First-principles data

| Formula | Case | Functional | Remark | Result |
|---|---|---|---|---|
| O2 on an otherwise clean Al(111) surface | coverage 0.91 per nm², reacted: split into 2 × O (on Al), 1 O-O bond opened | r2SCAN+rVV10 | - | shortest O(adsorbate)-Al(surface) bond length 1.82 Å |
| O2 on unpassivated NiAl(110) | coverage 1.08 per nm², reacted: split into 2 × O (on Al and Ni), 1 O-O bond opened | rev-vdW-DF2 | - | shortest O(adsorbate)-Al(surface) bond length 1.81 Å |
| CH3OH adsorbed on Al-terminated γ-TiAl(110) | - | rev-vdW-DF2 | - | shortest adsorbate-to-substrate O–Al bond distance 2.04 Å; longest carbon-hydrogen bond length in the adsorbate 1.10 Å; d(C–O) in the adsorbate 1.46 Å; d(O–H) in the adsorbate 0.99 Å |
| CH3O on the Al/Sc-terminated (111) surface of Al3Sc | - | rev-vdW-DF2 | - | shortest adsorbate-to-substrate O–Al bond distance 2.00 Å; shortest adsorbate-to-substrate O–Sc bond distance 2.20 Å; d(C–H) in the adsorbate 1.10 Å; d(C–O) in the adsorbate 1.45 Å |
| CH3OH on the Al/Ir-terminated (110) surface of IrAl | - | rev-vdW-DF2 | - | shortest adsorbate-to-substrate O–Al bond distance 2.01 Å; longest carbon-hydrogen bond length in the adsorbate 1.10 Å; d(C–O) in the adsorbate 1.46 Å; d(O–H) in the adsorbate 0.98 Å |
| O2 adsorbed on the Al-terminated RuAl(100) surface | - | rev-vdW-DF2 | - | shortest adsorbate-to-substrate O–Al bond distance 1.80 Å; d_O–O of the adsorbed species 1.49 Å |
| Al(C2H5)2(hfac) adsorbed on Al-terminated θ-CuAl2(001) | hfac: hexafluoroacetylacetonate | rev-vdW-DF2 | - | shortest adsorbate-to-substrate O–Al bond distance 1.93 Å; shortest adsorbate-to-substrate C–Al bond distance 2.21 Å; longest aluminum-carbon bond length in the adsorbate 1.99 Å; largest C-C bond length inside the adsorbate 1.54 Å; longest aluminum-oxygen bond length in the adsorbate 1.94 Å; longest oxygen-carbon bond length in the adsorbate 1.46 Å |
| acetone adsorbed on amorphous Al2O3 with 7.2 OH per nm² | adsorbed without dissociation, 0.90/nm² | r2SCAN+rVV10 | one small patch, and a learned potential made the glass; the surface is metastable, as it has a lower form | shortest O(adsorbate)-Al(surface) bond length 1.95 Å; largest Δd(C-C) on adsorption -0.032 Å; maximum change in C–O bond length upon adsorption 0.026 Å; maximum change in C–H bond length upon adsorption 0.012 Å |
| CH3OH on the Al/Co-terminated (110) surface of CoAl | - | rev-vdW-DF2 | - | shortest adsorbate-to-substrate O–Al bond distance 2.06 Å; longest carbon-hydrogen bond length in the adsorbate 1.10 Å; d(C–O) in the adsorbate 1.46 Å; d(O–H) in the adsorbate 0.98 Å |
| OSiO adsorbed on Al/Rh-terminated RhAl(110) | - | rev-vdW-DF2 | - | shortest adsorbate-to-substrate O–Al bond distance 1.86 Å; shortest adsorbate-to-substrate Si–Rh bond distance 2.27 Å; shortest adsorbate-to-substrate Si–Al bond distance 2.59 Å; d(O–Si) in the adsorbate 1.61 Å |